Simulation summary

formula; symmetry; system; theory; remark; substitution energy [eV]
BiTlF6; R-3; Pb(Bi), 1 out of 4; PET-OMat-S+D3(BJ) (machine-learned potential); -; 1.61
RuNi3Al4; Cmmm; Ir substituting for Ru, 1 in 4; DFT (PBEsol); -; -0.37
Ti2Pt2Se5Te3; P3m1; Sb(Te) (site 2 of 3), 1 out of 9; rVV10; -; 0.06
MgZnRhO4; Imma; In(Zn), 1 out of 4; MACE-MPA-0 (machine-learned potential); -; -0.66
MoSi2-type Ti2Pd; -; Si(Ti), 1 out of 18; PET-OMAD-S (machine-learned potential); -; -0.66
Co2HfSi2; I4/mmm; Li(Hf), 1 out of 5; hybrid DFT (HSE06); doubtful: it includes the strain energy of another functional's geometry; 2.31
HfZr3Se6Te2; Cm; Br(Se) (site 4 of 6), 1 out of 24; HSE06+D3(BJ); doubtful: it includes the strain energy of another functional's geometry; -0.04
CuNiIrS4; Imma; Co substituting for Ni, 1 in 4; DFT (r2SCAN); -; -0.19
GeSiC; I-4m2; As substituting for Si, 1 in 10; SCAN+rVV10; doubtful: it includes the strain energy of another functional's geometry; 1.37
HfWSi2C4; P3m1; Ge(C) (next to 4 Si), 1 out of 16; SevenNet-0 (machine-learned potential); -; 1.46
Ti4C2SbP; P-6m2; Ge substituting for Sb, 1 in 4; r²SCAN+SOC; -; -0.57
Li2VF6; P42/mnm; Pb substituting for Li, 1 in 8; DFT (PBEsol); -; 2.80
Ta2W2S7Te; P3m1; P(S) (site 5 of 7), 1 out of 21; PET-OMat-S (machine-learned potential); doubtful: it includes the strain energy of another functional's geometry; 1.89
B2 PdIn; -; Ca(Pd), 1 out of 16; DFT (r2SCAN); -; 1.18
Na2NiH4; I4/mmm; Zn(Ni), 1 out of 9; DFT (r2SCAN); -; 0.74
Cs2RbNbOF5; I4mm; In(Nb), 1 out of 4; DFT (PBEsol); doubtful: a missing or small moment may come from starting with too little spin, or none; 1.01